Simulation summary

- gaseous Zn(C11H22N2OPS)2 (C11H22N2OPS has SMILES CC(C)P([S-])(=NC(=O)N1CCCC1)C(C)C), from the crystal with space group P-1, 2 formula units per primitive cell: rev-vdW-DF2 lowest harmonic frequency ω_min 8 cm⁻¹
- gaseous Cu(thd)2, from the crystalline phase in P21/c with Z_prim = 2: rev-vdW-DF2 lowest harmonic frequency ω_min 7 cm⁻¹